Task: estimate the r²SCAN result for dimanganese nitride (P4₂/mnm, tetragonal).
Answer: logarithmic volume derivative of the magnetic moment 0.73 and incompressibility K 124 GPa

Task: estimate the r²SCAN result for Ru₂CoSc₃ (P4/mmm, tetragonal).
Answer: logarithmic volume derivative of the magnetic moment 2.09 and incompressibility K 129 GPa

Task: estimate the r²SCAN result for Ti₂Zr₃Sc (P6̄2m, hexagonal).
Answer: logarithmic volume derivative of the magnetic moment 3.32 and incompressibility K 84.5 GPa

Task: estimate the r²SCAN result for PdRh₅Fe₂ (I4/mmm, tetragonal).
Answer: logarithmic volume derivative of the magnetic moment 0.57 and incompressibility K 235 GPa

Q: What does r²SCAN give for Mo8Mn (I4/mmm)?
A: The logarithmic volume derivative of the magnetic moment is 2.35 and the incompressibility K is 239 GPa.

Q: What does r²SCAN give for V2CoIr9 (P4/mmm)?
A: The logarithmic volume derivative of the magnetic moment is 1.26 and the incompressibility K is 332 GPa.

Q: What does r²SCAN give for Zn₅Eu (P6/mmm, hexagonal)?
A: The logarithmic volume derivative of the magnetic moment is 0.04 and the incompressibility K is 71.4 GPa.

Task: estimate the r²SCAN result for Zr2NiSi (Amm2).
Answer: logarithmic volume derivative of the magnetic moment 2.99 and incompressibility K 142 GPa

Task: estimate the r²SCAN result for AlFe₆Ti (P4/mmm, tetragonal).
Answer: logarithmic volume derivative of the magnetic moment 0.75 and incompressibility K 162 GPa

Q: What does r²SCAN give for MnFeSi2 (Fm-3m)?
A: The logarithmic volume derivative of the magnetic moment is 2.74 and the incompressibility K is 261 GPa.

Q: What does r²SCAN give for AlIrMg₂Ba (P4/mmm, tetragonal)?
A: The logarithmic volume derivative of the magnetic moment is 0.99 and the incompressibility K is 59.9 GPa.

Task: estimate the r²SCAN result for Zn₆Co (Cmmm, orthorhombic).
Answer: logarithmic volume derivative of the magnetic moment 2.44 and incompressibility K 97.7 GPa

Task: estimate the r²SCAN result for Ti4Co2Pt3 (P-3m1).
Answer: logarithmic volume derivative of the magnetic moment 0.37 and incompressibility K 181 GPa

Q: What does r²SCAN+rVV10 give for PdCa₆Sb₂ (P6̄2m, hexagonal)?
A: The logarithmic volume derivative of the magnetic moment is 0.63 and the incompressibility K is 40.3 GPa.

Q: What does r²SCAN give for CaLa8Y2 (C2/m)?
A: The logarithmic volume derivative of the magnetic moment is 3.11 and the incompressibility K is 23.7 GPa.

Task: estimate the r²SCAN result for Mn₃Si₄ (I4/mmm, tetragonal).
Answer: logarithmic volume derivative of the magnetic moment 2.72 and incompressibility K 232 GPa